First-principles data

Formula, Symmetry, System, Theory, Result
V4BiEu3O16, "C222, no. 21", -, r2SCAN, hole mass (along a) 3.6 m_e; hole mass (along b) 5.1 m_e; hole mass (along c) 6.2 m_e
La6Ge3TeSe2, "C2/m, no. 12", -, r2SCAN+rVV10, colour CIELAB (L*) 62; colour CIELAB (a*) 1; colour CIELAB (b*) -5; colour CIELAB (C*) 5
BaAg2Cl6, Immm, -, r2SCAN+rVV10, colour CIELAB (L*) 53; colour CIELAB (a*) -6; colour CIELAB (b*) 14; colour CIELAB (C*) 15
Ag2N4H12SO4, "P-421c, no. 114", -, r2SCAN+rVV10, hole mass (in the ab plane) 8.6 m_e; hole mass (along c) 0.47 m_e
C17H13AgClN3O4S, "P-1, no. 2", -, r2SCAN+rVV10, nearest neighbours (C–Cl) 1.73 Å; nearest neighbours (Ag–N) 2.14 Å
ZrCeCa2As4, "P2/m, no. 10", -, r2SCAN, electron mass (along b) 0.21 m_e; electron mass (at 3° from [101]) 0.31 m_e; electron mass (at 4° from [10−1]) 2.1 m_e
Cd3AsIBr2, "Pm, no. 6", -, r2SCAN+rVV10, mean Bader basin volume (Cd) 23.1 Å³; mean Bader basin volume (As) 31.4 Å³; mean Bader basin volume (I) 49.4 Å³; mean Bader basin volume (Br) 38.2 Å³
CrBiO4, "P21/c, no. 14", -, HSE06, calculated least direct gap 2.10 eV; calculated band gap with spin-orbit coupling 2.11 eV
Zn3Ni2Hf3, "P-62m, no. 189", -, r2SCAN, volume 16 Å³ per atom
Sn7Ir3Ca, "R-3c, no. 167", 193Ir Mössbauer resonance, r2SCAN, isomer shift against Ir metal (Ir) -0.78 mm/s
In2Sc2S, "R-3m, no. 166", -, r2SCAN, width of hyperbolic range 0.00 eV; mean interband ε2 from 800 to 2500 nm 29
Bi4Ba8O3, "I4/mmm, no. 139", -, r2SCAN+rVV10, plasma frequency 1.88 eV; rms Fermi velocity 2.77 ×10⁵ m/s; resistivity times mean free path 42.4 ×10⁻¹⁶ Ω m²; lowest plasma frequency 0.73 eV; highest plasma frequency 2.25 eV; resistivity times mean free path along best axis 30.0 ×10⁻¹⁶ Ω m²